DFT results

* Sn2GeSi3N8 [Cm], substitutional C on the N site (site 1 of 6), 1/16 substitution: r2SCAN net spin magnetisation per cell 0.998 Bohr magnetons, largest on-site spin moment 0.295 Bohr magnetons
* PtPd6Ag2 [C2/m], (100) surface, 12.4 Å film: PBEsol surface formation energy 1.71 J m-2
* Ir4Cu [I4/m]: SevenNet-l3i5 (machine-learned potential) G_Hill 90.51 GPa, Young's modulus (Voigt–Reuss–Hill average) 246.7 GPa, C11 390.5 GPa, C12 248.3 GPa, C13 262.2 GPa, C33 367.7 GPa
* ZrMoSe4 [Cm]: HSE06+D3(BJ) calculated band-gap energy 0.48 eV
* Ba2H3Br [P-3m1], S substituting for Br, 1 in 9: B1WC (remark: doubtful: the k-mesh, or the interpolation on it, may be too coarse) calculated largest spacing between adjacent energy levels near the Fermi level 2.429 eV, net spin magnetisation per cell 1 Bohr magnetons, largest on-site spin moment 0.037 Bohr magnetons
* SrScHfPt2 [I-4m2], (100) surface, 6.8 Å film: mBEEF calculated band-gap energy 0.00 eV
* WMoSSe3, sheet: HSE06 (remark: doubtful) conduction band minimum below the vacuum level 3.76 eV
* BeHfSi [P6_3/mmc], (11-20) surface, thickness t = 9.2 Å: PBEsol electron work function 4.68 eV
* Ga4N3P, (11-20) surface slab, ≈8-Å-thick layer with the outermost P substituted by Sb, indices in the ordered crystal's lattice basis: HSE06 calculated band-gap energy 1.23 eV
* Zn6S5Se [P1], neutral Zn-site vacancy (site 3 of 6), 36-site supercell, all Δμ = 0 relative to the elemental phases: r2SCAN energy of formation 4.61 eV
* UReB4 [Cmmm], (010) surface, thickness t = 13.9 Å: MS1 electron work function 3.09 eV
* YBiO3 [R-3], (0001) surface, thickness t = 9.8 Å: MS1 conduction band minimum below the vacuum level 3.24 eV